Calculated properties

Q: What does ωB97X-D3(BJ) give for gaseous Al(tBu)2⁺ (singlet, cation of: bis(tert-butyl)aluminium)?
A: The zero-point energy is 6.603 eV.

Task: estimate the ωB97X-D3(BJ) result for gaseous GeMe3(acac) (name: (acetylacetonato)trimethylgermane).
Answer: zero-point energy 6.100 eV

Task: estimate the ωB97X-D3(BJ) result for gaseous SnHBr (name: bromohydridotin).
Answer: zero-point energy 0.163 eV

Q: What does ωB97X-D3(BJ) give for gaseous Sn(O2CH)⁺ (singlet, cation of: (formato)tin)?
A: The zero-point energy is 0.640 eV, the lowest harmonic vibrational wavenumber is 272 cm⁻¹ and the highest ν_harm is 3165 cm⁻¹.

Q: What does ωB97X-D3(BJ) give for gaseous SiCl3(NHtBu) (name: (tert-butylamino)trichlorosilane)?
A: The zero-point energy is 3.966 eV.

Task: estimate the ωB97X-D3(BJ) result for gaseous MoBr5 (name: molybdenum pentabromide).
Answer: zero-point energy 0.133 eV, lowest harmonic vibrational wavenumber 11 cm⁻¹ and highest ν_harm 369 cm⁻¹

Q: What does ωB97X-D3(BJ) give for gaseous SH(NEt2) (name: (diethylamido)hydridosulfur)?
A: The zero-point energy is 4.070 eV.

Task: estimate the ωB97X-D3(BJ) result for gaseous Zn(OMe)⁻ (singlet, anion of: methoxozinc).
Answer: zero-point energy 1.061 eV, lowest harmonic vibrational wavenumber 74 cm⁻¹ and highest ν_harm 2876 cm⁻¹